Simulation summary

r²SCAN+rVV10 gives the point defect Ta<sub>Pt</sub><sup>0</sup> (site 1 of 2) in Pt<sub>2</sub>Co<sub>4</sub>MoTa (#38) (calculated in a cell of 32 atoms) an electronic density of states near the Fermi level (within about 0.4 eV) of 0.627 states/eV per atom, a spin polarization near the Fermi level of 3.88 %, a total spin magnetic moment of the cell of 14.93 Bohr magnetons and a max. atomic spin moment m<sub>s</sub> of 1.262 Bohr magnetons.
r²SCAN gives the point defect Li<sub>Zn</sub> in ZnIr<sub>2</sub>Hf (#225) (1/8 substitution) (remark: doubtful) an electronic density of states near the Fermi level (within about 0.4 eV) of 0.171 states/eV per atom.
r²SCAN gives AlCuPt<sub>2</sub> (#47) an electronic density of states near the Fermi level (within about 0.4 eV) of 0.236 states/eV per atom.
HSE predicts that the point defect Ru<sub>Ir</sub> in NiIrV<sub>6</sub> (#200) (1/4 substitution) has an electronic density of states near the Fermi level (within about 0.4 eV) of 0.646 states/eV per atom.